Calculated properties

With DFT (r2SCAN), we obtain for the (103) surface of BaRh2GaGe (I4mm) (ending in Rh over Ge and, on the other side, ending in Rh over Ga) a mean surface energy of 1.07 J/m² and a mean tensile surface stress averaged over directions of 0.1 N/m.
Calculations on a perovskite-type PrRh3B(110) slab (terminated by PrRhB over 2 Rh and, on the other side, terminated by 2 Rh over PrRhB) with DFT (r2SCAN) yield a mean surface energy of 2.06 J/m² and a mean tensile surface stress averaged over directions of 1.3 N/m.
With DFT (r2SCAN), we obtain for a Ba2NiIrIn4(001) slab (Amm2, #38) (terminated by Ba over 2 In) a mean surface energy of 0.65 J/m² and a mean tensile surface stress averaged over directions of 0.8 N/m.
Calculations on a LaFe4Al8(101) slab (I4/mmm, #139) (terminated by LaFe2Al2 over Al and, on the other side, terminated by Al over Al and Fe2Al2) with DFT (r2SCAN) yield a mean surface energy of 1.68 J/m² and a mean tensile surface stress averaged over directions of 1.1 N/m.
Calculations on the (011) surface of MnFeAl12 (Amm2) (ending in Al over 2 Al, 2 Al, Al and Mn and, on the other side, ending in Al over 2 Al, 2 Al, Al and Fe) with DFT (r2SCAN) yield a mean surface energy of 1.35 J/m² and a mean tensile surface stress averaged over directions of 1.3 N/m.
Calculations on a Cu6GaO8(110) slab (Fm-3m, #225) (terminated by a half-occupied layer of O over a half-occupied layer of Cu, a half-occupied layer of O and Cu2GaO4) with DFT (r2SCAN) yield a mean surface energy of 0.96 J/m² and a mean tensile surface stress averaged over directions of 1.8 N/m.
With DFT (r2SCAN), we obtain for a Sr4AgZn3(100) slab (Pmm2, #25) (terminated by Sr2AgZn over Sr2Zn2 and, on the other side, terminated by Sr2Zn2 over Sr2AgZn) a mean surface energy of 0.60 J/m² and a mean tensile surface stress averaged over directions of 0.3 N/m.
With DFT (r2SCAN), we obtain for a double perovskite NaBa2OsO6(111) slab (terminated by Ba over 3 O and, on the other side, terminated by Na over Ba) a mean surface energy of 0.78 J/m² and a mean tensile surface stress averaged over directions of 0.7 N/m.
Calculations on a ZnSnSbAs(10-11) slab (R3m, #160) (terminated by Sb over Sn and, on the other side, terminated by Zn over As) with r2SCAN+rVV10 yield a mean surface energy of 0.87 J/m² and a mean tensile surface stress averaged over directions of 1.2 N/m.
With DFT (r2SCAN), we obtain for the (101) surface of SrMnCuGe2 (I-4m2) (ending in half a plane of Sr over Mn and, on the other side, ending in half a plane of Sr over Cu) a mean surface energy of 1.13 J/m² and a mean tensile surface stress averaged over directions of 0.5 N/m.
Calculations on a Ba11In6O3(110) slab (I4/mcm, #140) (terminated by a half-occupied layer of Ba over Ba6O4 and, on the other side, terminated by a half-occupied layer of Ba over Ba4In4) with DFT (r2SCAN) yield a mean surface energy of 0.53 J/m² and a mean tensile surface stress averaged over directions of 0.6 N/m.
Calculations on an YGa6(100) slab (P4/nbm, #125) (terminated by 2 Ga over 2 Ga and, on the other side, terminated by YGa2 over 2 Ga) with DFT (r2SCAN) yield a mean surface energy of 0.85 J/m² and a mean tensile surface stress averaged over directions of 0.1 N/m.
With DFT (r2SCAN), we obtain for the (0001) surface of Zr5AgSb3 (P63/mcm) (ending in Zr3Sb3 over Zr2Ag and, on the other side, ending in Zr2Ag over Zr3Sb3) a mean surface energy of 1.43 J/m² and a mean tensile surface stress averaged over directions of 1.8 N/m.
Calculations on a Hg2ZnSe3(110) slab (Cc, #9) (terminated by Se over Hg and, on the other side, terminated by Hg over Se and Zn) with r2SCAN+rVV10 yield a mean surface energy of 0.49 J/m² and a mean tensile surface stress averaged over directions of 0.0 N/m.
With DFT (r2SCAN), we obtain for a Hf2Fe12P7(11-20) slab (P-6, #174) (terminated by P over Fe and, on the other side, terminated by Fe over Fe2P) a mean surface energy of 2.11 J/m² and a mean tensile surface stress averaged over directions of -0.3 N/m.
Calculations on a Ta3S5(100) slab (P1, #1) (terminated by S over S, Ta and S and, on the other side, terminated by TaS over S and TaS) with DFT (r2SCAN) yield a mean surface energy of 0.94 J/m² and a mean tensile surface stress averaged over directions of 0.9 N/m.